Calculations on Y5Ru2Pt (space group I4/mcm) with r2SCAN yield a PDOS(E_F) of yttrium 4d orbitals per eV per atom of Y of 0.75, a PDOS(E_F) of ruthenium 4d orbitals per eV per atom of Ru of 0.48 and a PDOS(E_F) of platinum 5d orbitals per eV per atom of Pt of 0.11.

With r2SCAN, we obtain for Sc6Co2Ni (space group Immm) a PDOS(E_F) of scandium 3d orbitals per eV per atom of Sc of 0.70, a PDOS(E_F) of cobalt 3d orbitals per eV per atom of Co of 0.45 and a PDOS(E_F) of nickel 3d orbitals per eV per atom of Ni of 0.23.